DFT results

Task: estimate the PBE result for hexagonal NaRb5Se3 (#189).
Answer: formation energy -0.9 eV/atom

Task: estimate the LDA result for a freestanding sheet of gallium monotelluride.
Answer: ionization energy 5.2 eV

Task: estimate the PET-OMat-S (machine-learned potential) result for BNbC2 (P3m1).
Answer: formation energy 0.6 eV/atom

Task: estimate the MACE-MPA-0 (machine-learned potential) result for tetragonal B4CCo10Te (#97).
Answer: formation energy -0.1 eV/atom

Q: What does PET-OMAD-S (machine-learned potential) give for CaCu5-type SrCu5 (P6/mmm) (-2% biaxial strain in the (0001) plane) (remark: without LO-TO splitting)?
A: The highest zone-center phonon frequency is 241 cm-1.

Q: What does SevenNet-0 (machine-learned potential) give for monoclinic La2LuO6Sc (#6) (remark: without LO-TO splitting)?
A: The highest zone-center phonon frequency is 565 cm-1.

Task: estimate the PET-OMAD-S (machine-learned potential) result for Li4Cl3Br (Cmmm) (-3% uniaxial strain along [100]) (remark: without LO-TO splitting).
Answer: highest zone-center phonon frequency 416 cm-1

Q: What does PBEsol give for a sheet of AuC12?
A: The mean distance to the nearest neighbour is 1.565 Å, the height between the outermost atoms is 6.094 Å, the lattice constant a is 4.250 Å and the mean distance from the Au site to its 12 nearest neighbours is 3.361 Å.